Computed values

## tetragonal RhPdIn2 (P4/mmm), P4/mmm site ordering, fraction of unlike pairs = 33%
rVV10 results
volume: 17.8 Å³/atom